Calculations on BiGaNi₂ [Pmc2₁] (+1.2% uniaxial strain parallel to [001]) with DFT-PBEsol yield a DOS near E_F (about ±0.2 eV) of 0.352 states/eV per atom, an E_strain of 0.302 meV per atom and an applied uniaxial stress (σ > 0 for tension) of 0.457 GPa.
With PET-OMAD-S (machine-learned potential), we obtain for Nb2CN [P4/mmm] an average volume per atom of 10.7 Å3/atom.
Calculations on zirconium(IV) silicate [C222₁] with DFT-PBE yield a formation energy of -3.00 eV/atom. Experiment gives ZrSiO4 (zircon, I41/amd) a formation enthalpy of -3.5138 eV/atom (298 K).
With DFT-PBEsol, we obtain for Mo₂TiNb [Fm3̄m] a DOS near E_F (about ±0.2 eV) of 1.087 states/eV per atom, an avg. Fermi velocity v_F of 5.113 10⁵ m/s, an arithmetic mean of the Voigt and Reuss shear moduli of 50.37 GPa, a Young's modulus E in the Hill approximation of 139.9 GPa, an elastic stiffness constant C11 of 317.8 GPa and an elastic stiffness constant C12 of 155.5 GPa.